Calculations on ion-pair production in the gas phase (e + BHFCl → BHCl⁺ + F⁻ + e) with ωB97M-V//ωB97X-D3(BJ) (remark: not checked against measurements) yield a thermodynamic energy threshold E_thr at 0 K of 11.37 eV.

With transition-state theory on r2SCAN+rVV10, we obtain for the etch step (*N)SiF3 + PF5(g) → *N(PF4) + SiF4(g) (PF5 breaking the last Si-N back bond; once the site has reacted with 2 HF; the site also has a dative bond) on β-Si3N4(0001) with 6.0 NH2 and 6.0 NH per nm² (1.50 nm² cell) (remark: this method missed its lab check on barriers; a higher saddle may lie on the way; other bonds change too; the reference surface relaxed to a lower form) a log10 of the reaction rate per free site (s⁻¹) from the gas at 1 Torr and 25 °C of -20.9, a log10 of the reaction rate per free site (s⁻¹) from the gas at 1 Torr and 250 °C of -12.2, a log10 of the reaction rate per free site (s⁻¹) from the gas at 1 Torr and 600 °C of -7.3, a log10 of the unimolecular rate constant in s⁻¹ at 25 °C, adsorbed state to transition state of -14.7, a log10 of the unimolecular rate constant in s⁻¹ at 250 °C, adsorbed state to transition state of -3.9 and a log10 of the unimolecular rate constant in s⁻¹ at 600 °C, adsorbed state to transition state of 1.9.

With HSE06 on r2SCAN geometries, we obtain for an O atom (neighbours Zn at 2.03 Å (which has 4 O), In at 2.05 Å (4 O), In at 2.10 Å (5 O); 2.81 Å from the defect) at an O vacancy holding one H (charge +1; as H on metal; the missing O was bonded to 3 In and 1 Ga; nearest metals Ga at 1.9 Å, In at 2.3 Å, In at 2.4 Å, In at 2.5 Å and In at 3.0 Å) in reduced-density amorphous InGaZnO4 (ρ = 5.53 g cm⁻³) (remark: such values missed their lab check; a learned potential made the glass) a ¹⁷O quadrupolar coupling constant C_Q of 6.76 MHz and a quadrupole asymmetry parameter η of 0.38.

With r2SCAN + SOC, we obtain for Li3Ga2 (R-3m) (geometry optimized at the r²SCAN level) a G/A (ballistic) across (0001) of 0.425 ×10¹⁵ S/m², a G/A (ballistic) across (10-10) of 0.496 ×10¹⁵ S/m², a G/A (ballistic) across (11-20) of 0.493 ×10¹⁵ S/m² and a G/A (ballistic) across (10-11) of 0.480 ×10¹⁵ S/m².

Calculations on a free-standing (-111) slab of monoclinic (P21/c) ZrO2 with 6 cation layers (bare, doped with 1 Si for Zr per 44 Å² cell, dopants in the outermost cation layer) with LDA on r2SCAN+rVV10 geometries (remark: the same calculation in r2SCAN+rVV10 missed its lab check) yield an E_seg (vs. middle of the slab, negative = favorable) of -1.158 eV per Si.

Calculations on interstitial Rh in monoclinic HfO2 (P21/c) (charge +1, atom: Hf with 7 O at 2.08 to 2.24 Å and 1 Rh at 2.51 Å, 2.5 Å from the defect) with r²SCAN yield a net Bader charge on Hf in the ground state of 2.57 e and a defect-induced change in the Bader charge on hafnium of -0.08 e.

Calculations on the C-vacancy pair (C_N–V_O) in disilicon dinitride oxide (Cmc21) (charge 0, spin 1/2, about C1 symmetry, nucleus: N with 3 Si at 1.72 to 1.73 Å, 2.8 Å from the atom with the most spin) with HSE yield an isotropic ¹⁴N hfcc of 7.84 MHz, a ¹⁴N anisotropic hyperfine constant b (A∥ = a + 2b) of 1.88 MHz, an e²Qq/h (¹⁴N) of -2.12 MHz, a η of 0.08, a Voronoi spin population of the atom of 0.034 electrons and a site-projected net spin of s character (PAW sphere) of 0.003 electrons.

With PW6B95-D3(BJ)//ωB97X-D3(BJ), we obtain for the reactant complex of the gas-phase oxidative addition RhCp(CO) + SiH2Cl2 → Rh(SiH2Cl)CpCl(CO) (multiplicity = 1) (remark: not checked against measurements) a H_rel (298 K, separated reactants as zero) of -72.1 kJ/mol.

With r2SCAN ΔSCF on r2SCAN+rVV10 geometries, we obtain for an O atom (bonded to Ru, and to Ir of the surface; one of 3 alike) of intact adsorbed RuO4 on Ir(111), with a quarter layer of O in fcc hollows (2×2) (coverage 0.98 per nm²) (remark: its lab check passed, but had no case like this; a bond of the surface opens) an O 1s core-level binding energy relative to EF (calibrated against one experimental peak) of 529.59 eV.

With CCSD(T)//ωB97X-D3(BJ), we obtain for gaseous Al(Me-amd) (name: (N,N'-dimethylacetamidinato)aluminium) (remark: not checked against measurements; the ion is at best metastable) a vertical detachment energy of the anion of 0.36 eV.

Calculations on a Si atom (in a molecule with no bond to the surface; bonded to 4 O) of intact adsorbed Si(OEt)4 on hydroxylated α-cristobalite SiO2(101) (single silanols, 4.9 OH/nm²) (adsorbed at an areal density of 0.61/nm²) with PBEsol ΔSCF on r2SCAN+rVV10 geometries (remark: not checked against measurements) yield a core-level Si 2p3/2 binding-energy shift (relative to Si bonded to 4 O in gaseous Si(OEt)4) of 0.84 eV.

Calculations on C at the P position (C_P) in indium monophosphide (ground-state configuration in each charge state) with HSE yield a defect relaxation volume in charge state -1 at EF = E_VBM of -22.5 Å3, a relaxation volume in charge state -1 with the Fermi level at the conduction band minimum of -36.6 Å3, a dE_f/dε_∥ ((001) biaxial strain, tension positive, charge state -1, EF = E_VBM) of 90 meV/% and a formation energy strain slope, uniaxial tension ∥ [110], q = -1, EF − E_VBM = 0 of 45 meV/%.

Calculations on the band of the scissor of AsH2 bonded to Ge (one mode per cell) at the reacting site after the step AsH3(g) → AsH2* + H* (at two bonded surface atoms (bare Ge and bare Ge)) on otherwise H-covered Ge(110) (1.4 nm² cell) with GGA-PBEsol (remark: the product may have lower forms) yield a harmonic frequency of 916 cm-1.

With ωB97M-V//ωB97X-D3(BJ), we obtain for the reactant complex of the gas-phase reaction Mo(CO)5 + Si(OH)2(OSiH3)2 → MoH(OSi(OH)(OSiH3)2)(CO)5 (singlet; second reactant: a molecular model of a geminal silanol; surface modeled: silica) (remark: not checked against measurements) a H_rel (298 K, separated reactants as zero) of -90.0 kJ/mol.

Calculations on Ag at the Hf position (Ag_Hf) in hafnium zirconate (Pc) (polar orthorhombic phase, Hf and Zr in alternate (001) planes, charge -3, atom: Zr with 7 O at 1.99 to 2.35 Å, 3.6 Å from the defect) with r2SCAN ΔSCF (remark: such values missed their lab check, which had only other elements) yield a Zr 3d core-level binding energy shift from the defect-free crystal of -0.72 eV, an initial-state term of ΔEB(Zr 3d) (defective minus perfect crystal) of -0.65 eV and a final-state term of the Zr 3d CLS (referenced to the defect-free bulk) of -0.07 eV.

Calculations on gaseous NI2 (name: nitrogen diiodide) with ωB97X-D3(BJ) yield a zero-point vibrational energy (ZPVE) of 0.081 eV.

Calculations on the tetragonal (P42/nmc) phase of Hf0.5Zr0.5O2 doped with Yb on 12.5% of cation sites, with 3.12% of the O sites vacant for charge compensation (fully relaxed, single Hf14Zr14Yb4O62 SQS) with HSE06 on r2SCAN+rVV10 geometries (remark: not checked against measurements; 4f levels left out) yield a ΔE_HOMO relative to the polar Pca2_1 phase, aligned at the anions of 0.02 eV and a ΔE_CBM vs polar Pca21 phase (anion alignment) of 0.27 eV.

Calculations on the loss of H⁺ from [Ge(C2O4)(OH)3(H2O)]⁻ to give [Ge(C2O4)(OH)4]²⁻ in aqueous solution (ligand, in any protonation state: oxalate) with LC-ωPBE-D3(BJ)/SMD//B3LYP-D4 with no outer waters and a literature proton hydration energy (remark: the same calculation in ωB97M-V/SMD missed its lab check; the method's mean absolute error on like measurements is 4.1 log units) yield an acidity constant pK_a at 25 °C of 8.1.

Calculations on the reaction AsH3(g) → AsH2* + H* (dissociative adsorption) at the two atoms of one dimer (bare Si and bare Si) on clean Si0.75Ge0.25(001)-(2×1) surface, pseudomorphically strained to Si (−1.0% strain) (2.36 nm² surface cell) with transition-state theory on r2SCAN+rVV10 (remark: this method missed its lab check on barriers; one random arrangement of the alloy) yield a log10 of the reaction rate per free site in s⁻¹ from the gas at 1 Torr and 600 °C of 4.3, a log10 of the reaction rate per free site in s⁻¹ from the gas at 1 Torr and 800 °C of 4.0, a log10 of the reaction rate per free site in s⁻¹ from the gas at 1 Torr and 1000 °C of 3.8, a log10 of the rate coefficient in s⁻¹ for crossing the barrier out of the adsorbed state at 400 °C of 8.3, a log10 of the rate coefficient in s⁻¹ for crossing the barrier out of the adsorbed state at 600 °C of 9.3 and a log10 of the rate coefficient in s⁻¹ for crossing the barrier out of the adsorbed state at 800 °C of 9.9.

Calculations on an O atom (bonded to 2 In and 2 Ga at 1.93 to 2.22 Å) in amorphous ternary oxide containing indium and gallium in a mole ratio of 1 to 5 (pristine, quenched model 2) with HSE06 on r2SCAN geometries (remark: such values missed their lab check; a learned potential made the glass) yield a ¹⁷O quadrupolar coupling constant C_Q of 3.88 MHz.

With CCSD(T)//ωB97X-D3(BJ), we obtain for the gas-phase ion-pair formation e⁻ + BH(NMe2)2 → BH(NMe2)⁺ + NMe2⁻ + e⁻ (remark: not checked against measurements) a thermodynamic energy threshold E_thr at 0 K of 10.68 eV.

With r2SCAN+rVV10//rev-vdW-DF2, we obtain for CHCC(a) → CCC(a) + H(a) on the Mo(111) facet (remark: the same calculation in rev-vdW-DF2 missed its lab check) an Ea from the adsorbed reactant of 1.25 eV.

Calculations on the gas-phase dissociation WF5(NHtBu) → WF5 + NHtBu with ωB97M-V//ωB97X-D3(BJ) (remark: not checked against measurements) yield a dissociation energy at 0 K of 3.14 eV.

With r²SCAN, we obtain for InSb (F-43m) (in tension along [100], other stresses relaxed) a small-strain Young's modulus of 40 GPa.

With optB88-vdW//rev-vdW-DF2, we obtain for the reaction Ru(Me-amd)* + O* → Ru* + CH3NC(CH3)(O)NCH3* on Ru(10-11) (Me-amd: N,N'-dimethylacetamidinate) (remark: the same calculation in rev-vdW-DF2 missed its lab check) an activation barrier with respect to the separately adsorbed reactants of 2.23 eV.

With PBE0-D3(BJ) on r2SCAN+rVV10 geometries, we obtain for one H2O molecule in HfSiO4 glass (at one supercell's bottleneck, ringed by 2 Hf, 5 Si and 7 O atoms and centred 1.46 Å from the nearest atom of the empty host, with a closest H–O contact of 1.60 Å) (remark: not checked against measurements; a learned potential made the glass; for the intact gas, which may also react with the glass; a lower path may be missing) a permeation energy barrier ΔE_perm (top of the easiest pathway through the glass, with the free gas as zero) of 0.71 eV and a diffusion barrier (highest point on the lowest-barrier path through the glass, relative to the lowest-energy site) of 1.97 eV.

With r2SCAN+rVV10//rev-vdW-DF2, we obtain for the SiHCl adsorbate on the Si termination of TiSi(210) (axis convention b < c < a) (remark: the same calculation in rev-vdW-DF2 missed its lab check) a formation energy relative to SiH4(g), HCl(g) and H2(g) of -1.57 eV.

Calculations on interstitial vanadium (V, which isn't a vacancy) in zinc-blende SiGe (F-43m) (an ordered alloy, net spin 4 μB at charge +1 and 3 μB at charge 0, in a metastable form at charge 0) with DD-r2SCAN (remark: a lower electronic state was found) yield a mass-weighted structural difference ΔQ = (Σ mi ΔR_i²)^½ between charge states +1 and 0 of 1.10 amu^½ Å and a largest atomic displacement between the +1 and 0 charge states of 0.06 Å.

With r²SCAN, we obtain for InGaZnO4 (R3m) with Al on 4% of the Zn sites (4.9×10²⁰ cm⁻³) (crystal with Ga and Zn in separate layers, periodic array of neutral dopants, at the undoped r2SCAN lattice) (remark: not checked against measurements) a mean normal strain (εxx + εyy + εzz)/3 on freeing the cell of 0.008 %, a relative change in lattice parameter c on relaxing the cell of -0.037 %, an in-plane lattice strain (⊥ c) on relaxing the cell of 0.031 %, a dopant lattice expansion coefficient β = (Δa/a)/N of 0.16 Å3 and a calculated Eg(strained) − Eg(unstrained) for the dopant-induced lattice strain alone of 0.000 eV.

With B2GP-PLYP-D3(BJ)//ωB97X-D3(BJ), we obtain for gaseous LaCl2I (name: dichloroiodolanthanum) (remark: not checked against measurements; probably a little low, as the bonds to iodine come out too short) a vertical electron affinity of 1.48 eV and a vertical detachment energy of the anion of 1.69 eV.

Calculations on an O vacancy near the interface of amorphous HfO2 on amorphous InGa3Zn2O8 (1.0 Å into the amorphous HfO2 from interface 1, at a site bonded to 3 Hf) with HSE (remark: one site in one model; one charge is only metastable; this method missed its lab check; includes rebonding) yield a vertical charge transition level above the VBM of amorphous InGa3Zn2O8 (charge 0 → +1) of 2.80 eV, an E_rel (q: 0 → +1, after the vertical transition) of 1.14 eV and a mass-weighted atomic displacement on charge capture or emission, ΔQ (+1/0) of 11.9 amu^½ Å.

With ωB97M-V//ωB97X-D3(BJ), we obtain for Ir(O)H⁻(g) → IrH(g) + O⁻(g) (remark: not checked against measurements) a 0 K dissociation energy of 5.09 eV.